1. silicon vacancy near the interface between SiO2 and Si0.75Ge0.25(001) strained to the Si lattice, 3.5 Å into the Si0.75Ge0.25 from interface 1, at a site bonded to 1 Ge + 3 Si: HISS (remark: one site in one model; a metastable level in HSE06; the defect moves or rebonds away from this site; a nearby site is lower; a lower state of another sort isn't counted; the same calculation in HSE06 missed its lab check) +2/+1 CTL relative to the Si0.75Ge0.25 VBM 0.07 eV